{"formula": "Fm-3m Pt(100) on Fd-3m La2Sn2O7(100)", "xc": "r2SCAN+rVV10", "shortest distance across [Å]": 1.94}
{"formula": "titanium trialuminide (101) [I4/mmm] grown on zinc tin antimonide (110) [I-42d]", "xc": "r2SCAN+rVV10", "shortest distance across [Å]": 2.59, "interface dipole [eV]": -0.04}